Calculated properties

r²SCAN gives smithsonite (zinc carbonate) ((11-20) biaxial strain, ε = -3%) a strain normal to the (11-20) plane of 2.466 %.
r²SCAN gives Ge3Si2C (P3m1) (+0.8% biaxial strain in the (11-20) plane) a strain normal to the (11-20) plane of -0.431 %.
r²SCAN predicts that hexagonal LiO (P63/mmc) (+1% biaxial strain in the (11-20) plane) has a strain normal to the (11-20) plane of -0.397 %.
r²SCAN predicts that Bi4CdGa4Te (R3m, No. 160) ((11-20) biaxial strain, ε = +3%) has a strain normal to the (11-20) plane of -1.907 %.
r²SCAN predicts that As2Ga3InSb2 (R3m, No. 160) ((11-20) biaxial strain, ε = -3%) has a strain normal to the (11-20) plane of 2.169 %.
r²SCAN predicts that 2H delafossite copper aluminum oxide ((11-20) biaxial strain, ε = +1%) has a strain normal to the (11-20) plane of -0.511 %.
r²SCAN predicts that rhombohedral antimony ((11-20) biaxial strain, ε = +1%) has a strain normal to the (11-20) plane of -0.550 %.
r²SCAN predicts that WC-type molybdenum phosphide ((11-20) biaxial strain, ε = +2%) has a strain normal to the (11-20) plane of -1.404 %.
r²SCAN predicts that F6KRhSr (P312, No. 149) ((11-20) biaxial strain, ε = +0.5%) has a strain normal to the (11-20) plane of -0.599 %.
r²SCAN gives hexagonal InGaO3 (P63/mmc) (+0.8% biaxial strain in the (11-20) plane) a strain normal to the (11-20) plane of -0.786 %.
GGA-PBEsol gives AlAs2Ga3Sb2 (P3m1, No. 156) ((11-20) biaxial strain, ε = -2%) a strain normal to the (11-20) plane of 1.478 %.
r²SCAN predicts that wurtzite beryllium telluride ((11-20) biaxial strain, ε = +0.75%) has a strain normal to the (11-20) plane of -0.328 %.
HSE gives 2H-silicon ((11-20) biaxial strain, ε = -2%) a strain normal to the (11-20) plane of 1.024 %.
r²SCAN gives AsGa4P3 (P3m1, No. 156) ((11-20) biaxial strain, ε = +0.5%) a strain normal to the (11-20) plane of -0.250 %.
r²SCAN gives alpha-silicon nitride ((11-20) biaxial strain, ε = +3%) a strain normal to the (11-20) plane of -1.816 %.
r²SCAN gives Cd2Mg2SSe3 (P3m1, No. 156) ((11-20) biaxial strain, ε = +2%) a strain normal to the (11-20) plane of -1.987 %.
HSE gives Ca4ClIN2 (R-3m, No. 166) ((11-20) biaxial strain, ε = -1.2%) a strain normal to the (11-20) plane of 0.606 %.
r²SCAN predicts that InLaSi2 (P-3m1, No. 164) ((11-20) biaxial strain, ε = -1.5%) has a strain normal to the (11-20) plane of 1.264 %.
r²SCAN gives C2HfNb (R-3m, No. 166) ((11-20) biaxial strain, ε = +2%) a strain normal to the (11-20) plane of -0.999 %.
r²SCAN gives wurtzite zinc selenide ((11-20) biaxial strain, ε = +2%) a strain normal to the (11-20) plane of -1.417 %.
r²SCAN gives 2H-SiC (P63mc) (-1.5% biaxial strain in the (11-20) plane) a strain normal to the (11-20) plane of 0.481 %.
HSE gives Cd2MnS3 (P6_3mc, No. 186) ((11-20) biaxial strain, ε = +2%) (remark: not the ground state) a strain normal to the (11-20) plane of -2.044 %.
r²SCAN predicts that CGaHfTa (P-3m1, No. 164) ((11-20) biaxial strain, ε = +0.5%) has a strain normal to the (11-20) plane of -0.287 %.
r²SCAN predicts that layered lithium niobite ((11-20) biaxial strain, ε = +2.4%) has a strain normal to the (11-20) plane of -0.844 %.
GGA-PBEsol predicts that GaAl6P4As3 (R3m) (-1% biaxial strain in the (11-20) plane) has a strain normal to the (11-20) plane of 0.662 %.
r²SCAN gives Ga3InP3Sb (P3m1, No. 156) ((11-20) biaxial strain, ε = -0.8%) a strain normal to the (11-20) plane of 0.620 %.
r²SCAN gives AlGaInN3 (P3m1, No. 156) ((11-20) biaxial strain, ε = -1%) a strain normal to the (11-20) plane of 0.669 %.
r²SCAN gives Al3AsNP (P3m1, No. 156) ((11-20) biaxial strain, ε = +0.5%) a strain normal to the (11-20) plane of -0.460 %.
r²SCAN predicts that BaSi2 (P6/mmm) (-3% biaxial strain in the (11-20) plane) (remark: doubtful: the k-mesh, or the interpolation on it, may be too coarse) has a strain normal to the (11-20) plane of 2.917 %.
HSE predicts that Ni2O6SbSc (R3, No. 146) ((11-20) biaxial strain, ε = -1%) (remark: not the ground state) has a strain normal to the (11-20) plane of 0.844 %.
HSE06+D3 gives FI2Y (P6_3/mmc, No. 194) ((11-20) biaxial strain, ε = -1.5%) a strain normal to the (11-20) plane of 0.748 %.
r²SCAN predicts that Ag5Sr (P6/mmm, No. 191) ((11-20) biaxial strain, ε = -3%) has a strain normal to the (11-20) plane of 3.877 %.